Computed values

When AsO2Sc2 in I4/mmm, no. 139 is calculated with hybrid DFT (HSE06) (remark: without LO-TO splitting), the highest phonon wavenumber at q = 0 (without LO–TO splitting) is 640 cm⁻¹.
When Al2S2Se2Sr in Cccm, no. 66 is calculated with PBEsol+D3(BJ), the calculated band gap is 3.42 eV.